DFT results

L12 Ag₃Au | MACE-MPA-0 (machine-learned potential) | transverse speed of sound in a polycrystal 1.503 km/s | elastic Debye temperature 192.5 K
Bi₃Y₂LuO₉ (P31m, trigonal) | SevenNet-0 (machine-learned potential) | transverse speed of sound in a polycrystal 1.924 km/s | elastic Debye temperature 264.3 K